First-principles data

Crystal & System & Functional & Remark & Binding energy (positive if they attract) (S_O(-1) + Ta_Hf(-1) → S_O–Ta_Hf(-2)) [eV] \\
\hline
monoclinic HfO₂ & nearest-neighbor S(O)–Ta(Hf) pair & r²SCAN & some electrons of S_O–Ta_Hf(-2) may be the host's own; a level of S_O–Ta_Hf may be missing & 0.58 \\